DFT results

Task: estimate the vdW-DF-C09 result for Rh substituting for Se (site 1 of 2) in epsilon-InSe (P-6m2) (1 in 16) (remark: doubtful).
Answer: net spin moment of the cell 0.447 μB and largest spin moment on one atom 0.042 μB

Task: estimate the DFT (r2SCAN) result for a neutral Cs monovacancy (site 2 of 2) in ordered Cs0.6Li0.4Br (Imm2) (30-atom cell) (remark: doubtful: the moment doesn't fit the electron count, so bands are partly filled on this k-mesh).
Answer: net spin moment of the cell 0.666 μB and largest spin moment on one atom 0.128 μB

Q: What does SOGGA give for a neutral Cu-on-S antisite defect (next to 2 Cu, 1 Ga and 1 Mn) in copper manganese gallium sulfide (CuMnGaS3) (P1) (36-atom cell)?
A: The net spin moment of the cell is 0.999 μB and the largest spin moment on one atom is 3.986 μB.

Q: What does DFT (r2SCAN) give for a Mn dopant on a Fe site in calcium lanthanum iron oxide (Ca2LaFeO6) (R-3) (1 in 4) (remark: not the ground state; doubtful)?
A: The net spin moment of the cell is 11.09 μB.

Q: What does DFT (r2SCAN) give for a N dopant on an O site in rubidium barium oxide (Rb2BaO2) (C2/m) (1 in 14)?
A: The net spin moment of the cell is 1.026 μB and the largest spin moment on one atom is 1.694 μB.

Task: estimate the r²SCAN+D3(BJ)-ATM result for a neutral Ti-on-I antisite defect in TiS2I2 (C2/m) (30-atom cell).
Answer: net spin moment of the cell 3 μB and largest spin moment on one atom 1.228 μB

Task: estimate the DD-r²SCANH result for a Cl dopant on a S site (site 3 of 3) in magnesium lanthanum aluminum sulfide (MgLa3AlS7) (P63) (1 in 14) (remark: doubtful).
Answer: net spin moment of the cell 0.250 μB and largest spin moment on one atom 0.045 μB

Q: What does DFT (LDA) give for a Si dopant on a N site (6-fold site) in zinc hafnium nitride (ZnHfN2) (P3m1) (1 in 18)?
A: The net spin moment of the cell is 1 μB and the largest spin moment on one atom is 0.363 μB.

Task: estimate the DFT-PBEsol result for a Hg dopant on an Al site (site 2 of 6) in yttrium indium aluminum nitride (YInAl6N8) (Pm) (1 in 12).
Answer: net spin moment of the cell 1 μB and largest spin moment on one atom 0.223 μB

Task: estimate the r²SCAN0 result for a P dopant on an O site (site 1 of 2) in Rh2O3(II) (1 in 24).
Answer: net spin moment of the cell 1 μB and largest spin moment on one atom 0.171 μB

Task: estimate the DFT (r2SCAN) result for a Nb dopant on an Al site in L12 AlNi3 (1 in 8) (remark: doubtful).
Answer: net spin moment of the cell 5.33 μB

Q: What does DFT (LDA) give for Mo substituting for Sb (3-fold site) in Sb2AsS2 (C2/m) (1 in 12)?
A: The net spin moment of the cell is 2.979 μB and the largest spin moment on one atom is 1.999 μB.